Formula; Space group; Case; Functional; Remark; γ_surf [J m-2]
Pb₄Sn₁₁MoTe₁₆(021) surface; I4/mmm; -; r²SCAN+rVV10; -; 0.38
LaNi₄Cu(202̄1) surface; P6̄m2; -; r²SCAN; -; 1.77
Li2PdBr4; C2/m; (100) surface; r²SCAN+rVV10; perhaps lowered by a distortion; 0.30
ThCr2Si2-type SmCo₂Si₂(103) surface; -; treated as non-magnetic; r²SCAN; -; 1.82
weberite-type Na₂NiCrF₇(001) surface; -; -; r²SCAN; -; 0.80
Ba8PbZn15O24; Fmm2; (100) surface; r²SCAN; -; 0.72
La₃HgO₂(011) surface; Immm; -; r²SCAN; -; 0.77
zinc-blende beryllium sulphide(110) surface; -; -; r²SCAN; -; 0.71
Mg₈Sn(411) surface; I4/mmm; -; r²SCAN; -; 0.66
Bi₇FeAl₈(BO₃)₁₆(110) surface; C2; -; r²SCAN; may be polar; 0.93
Pu2Tl3; I4/mmm; (001) surface; r²SCAN; -; 0.66
Zr3Ti2Ga3; P63/mcm; (21-31) surface; r²SCAN+rVV10; -; 2.19
Fe₃Al₂Si₃(102̄) surface; P1̄; treated as non-magnetic; r²SCAN+rVV10; -; 2.36
RuBe₃(100) surface; I4/mmm; -; r²SCAN; -; 2.74
chromium(IV) oxide(001) surface; Pnma; -; r²SCAN; -; 0.77
NaCaPt2Ge; C2; (111) surface; r²SCAN; -; 0.92